{"formula": "2H-strontium nickelate", "xc": "r2SCAN+U shifted to the HSE06 gap", "refractive index in the long-wavelength limit": 2.38, "high-frequency dielectric constant": 5.68, "index of refraction at 589 nm": 2.56, "Δn (long-wavelength limit)": 0.255, "589 nm birefringence": 0.304, "reciprocal dispersive power": 9.4}
{"formula": "Ag2MnF8", "sg": "No. 164", "xc": "r2SCAN+U shifted to the HSE06 gap", "refractive index in the long-wavelength limit": 2.33, "high-frequency dielectric constant": 5.45, "index of refraction at 589 nm": 3.04, "Δn (long-wavelength limit)": 1.329, "589 nm birefringence": 2.576, "direct absorption onset at α = 1 μm⁻¹ [eV]": 2.48}
{"formula": "CH3O4PZn", "sg": "R-3", "xc": "r2SCAN+rVV10 shifted to the HSE06 gap", "refractive index in the long-wavelength limit": 1.66, "high-frequency dielectric constant": 2.75, "index of refraction at 589 nm": 1.67, "Δn (long-wavelength limit)": 0.019, "589 nm birefringence": 0.020, "reciprocal dispersive power": 71}
{"formula": "Tl2UV2S6", "sg": "No. 12", "xc": "r2SCAN shifted to the HSE06 gap", "refractive index in the long-wavelength limit": 3.28, "high-frequency dielectric constant": 10.8, "index of refraction at 589 nm": 2.95, "Δn (long-wavelength limit)": 1.021, "589 nm birefringence": 0.522, "direct absorption onset at α = 1 μm⁻¹ [eV]": 0.86}
{"formula": "CaZnSnO4", "sg": "No. 74", "xc": "r2SCAN shifted to the HSE06 gap", "refractive index in the long-wavelength limit": 1.86, "high-frequency dielectric constant": 3.44, "index of refraction at 589 nm": 1.89, "Δn (long-wavelength limit)": 0.031, "589 nm birefringence": 0.033, "reciprocal dispersive power": 38}
{"formula": "NaSrI3", "sg": "No. 174", "xc": "r2SCAN+rVV10 shifted to the HSE06 gap", "refractive index in the long-wavelength limit": 1.83, "high-frequency dielectric constant": 3.35, "index of refraction at 589 nm": 1.88, "Δn (long-wavelength limit)": 0.063, "589 nm birefringence": 0.072, "reciprocal dispersive power": 24}
{"formula": "KAgTeF6", "sg": "No. 143", "xc": "r2SCAN shifted to the HSE06 gap", "refractive index in the long-wavelength limit": 1.62, "high-frequency dielectric constant": 2.63, "index of refraction at 589 nm": 1.64, "Δn (long-wavelength limit)": 0.076, "589 nm birefringence": 0.084, "reciprocal dispersive power": 43}
{"formula": "K2TlAsBr6", "sg": "No. 146", "xc": "r2SCAN shifted to the HSE06 gap with spin–orbit coupling", "refractive index in the long-wavelength limit": 2.21, "high-frequency dielectric constant": 4.86, "index of refraction at 589 nm": 2.51, "Δn (long-wavelength limit)": 0.023, "589 nm birefringence": 0.038, "direct absorption onset at α = 1 μm⁻¹ [eV]": 1.96}